bare Ir(111), ordered monolayer of the alcohol C8H18O (R-OH → RO* + ½ H2, R = octyl); BEEF-vdW on rev-vdW-DF2 geometries (remark: this kind of calculation missed its lab check); surface density that minimises the energy per adsorbed molecule (3.93, 4.49 and 5.24 compared): 4.49 molecules/nm²
bare NiAl(110) surface, ordered monolayer of the phosphonic acid C11H26NO3P (R-PO(OH)2 → RPO3H* + ½ H2, R = 11-aminoundecyl); r2SCAN+rVV10 on rev-vdW-DF2 geometries (remark: this kind of calculation missed its lab check); surface coverage giving the lowest energy per molecule, out of 3.46 and 4.33: 4.33 molecules/nm²
bare wurtzite ZnO(10-10), ordered monolayer of the phosphonic acid C11H26NO3P (R-PO(OH)2 → RPO3H* + H*, R = 11-aminoundecyl, H* on a surface anion); BEEF-vdW on rev-vdW-DF2 geometries (remark: this kind of calculation missed its lab check; at one density or more, a proton has passed between the heads, so the equation gives their average form; at one density or more, protons moved, so the layer isn't quite the equation's product); surface density that minimises the energy per adsorbed molecule (2.39, 2.98 and 3.98 compared): 2.39 molecules/nm²
bare tetragonal SrTiO3(001), TiO2-ended, ordered monolayer of the alcohol C10H5F17O (R-OH → RO* + H*, R = 1H,1H,2H,2H-perfluorodecyl, H* on a surface anion); rev-vdW-DF2 (remark: this kind of calculation missed its lab check); surface density that minimises the energy per adsorbed molecule (1.65, 2.2 and 3.3 compared): 1.65 molecules/nm²